Computed values

Compound, Space group, Theory, Remark, Highest-frequency Γ mode without LO–TO splitting [cm^-1]
AlMg2NaSe4, I-42m, GGA-PBEsol, without LO-TO splitting, 359